Relaxed structures from a DFT study of the gas-phase ligand exchange RhCl(CO)2 + SiF4 → RhF(CO)2 + SiClF3

They can include metastable forms and fragments. Learned potentials proposed many of the starting structures.

A free molecule (2 C, 1 F, 2 O and 1 Rh atoms, singlet), relaxed in ωB97X-D3(BJ):
6
pbc="F F F"
Rh 0.039 -0.495 0.753
C -0.447 1.304 0.683
O -0.745 2.404 0.657
C 0.261 -0.458 -1.058
O 0.406 -0.457 -2.186
F 0.485 -2.298 1.151

The reactants' complex (2 C, 1 Cl, 4 F, 2 O, 1 Rh and 1 Si atoms, singlet), relaxed in ωB97X-D3(BJ):
11
pbc="F F F"
Rh -0.284 0.988 0.442
C -1.003 2.122 1.676
O -1.459 2.801 2.465
C 0.181 2.429 -0.674
O 0.463 3.296 -1.354
Cl -0.786 -0.864 1.687
F -0.903 -2.744 -0.795
Si 0.547 -2.172 -0.787
F 1.25 -2.659 -2.107
F 0.553 -0.571 -0.96
F 1.441 -2.625 0.408

An intermediate (2 C, 1 Cl, 4 F, 2 O, 1 Rh and 1 Si atoms, singlet), relaxed in ωB97X-D3(BJ):
11
pbc="F F F"
Rh -0.24 0.991 0.286
C -1.275 2.037 1.392
O -1.924 2.66 2.086
C 0.496 2.533 -0.487
O 0.957 3.449 -0.971
Cl -0.939 -1.123 1.016
F -0.149 -3.483 0.092
Si 0.411 -2.084 -0.475
F -0.09 -2.254 -1.972
F 0.809 -0.399 -0.841
F 1.942 -2.327 -0.127
